Compound, Space group, System, Method, Result
monoclinic fergusonite LuNbO4, -, "antimony replacing lutetium, 25% Sb doping", HSE06 hybrid DFT, calculated widest gap near the Fermi level 3.450 eV; calculated gap between filled and empty levels 3.450 eV
Bi3Sr2, "Pnna, no. 52", "(001) slab, 6.6 Å thick", HSE06 hybrid DFT, calculated band gap 0.0 eV